[DFT-LDA] FeMnNb4Ta4 (Cmmm): mean density of states in a window of roughly ±0.4 eV centred on E_F = 0.889 states/eV per atom